| formula | symmetry | functional | result | lab value |
|---|---|---|---|---|
| InCrTeO6 | P321 | HSE06 | calculated Eg 3.41 eV | - |
| HgCd3Te4 | I-42m | HSE06 | calculated minimum direct band gap 1.15 eV | Cd0.75Hg0.25Te (alloy, F-43m): optical gap = 1.03 eV (film, electrodeposited, annealed at 300 C, optical absorption) |
| NiFeS4 | P21/c | r2SCAN | V/N 14.2 Å³/atom | - |
| Ti4AlN2 | Cmcm | r2SCAN | V/N 12.5 Å³/atom | - |